Ti2CoIr3 (R-3m) by MACE-MPA-0 (machine-learned potential) (remark: doubtful: the cell and its end members may not have kept one structure) → energy of mixing from TiCo2 and TiIr2 in the Fd-3m structure -86.02 meV/atom